First-principles data

Calculations on the etch step (*Ge)GeH2Cl + H2O(g) → *GeH + GeH2Cl(OH)(g) (H2O breaking the last Ge-Ge back bond) on Ge(111) with a monolayer of H (one on each outermost Ge atom) (supercell cross-section 1.25 nm²) with HSE06-D3(BJ)//r2SCAN+rVV10 with a CCSD(T) cluster correction (remark: r2SCAN+rVV10 missed its lab check on barriers) yield an activation barrier relative to the adsorbed reactants of 1.85 eV, an E(TS) − E(separated reactants) of 1.65 eV and a reverse activation barrier with respect to the adsorbed final state of 1.40 eV.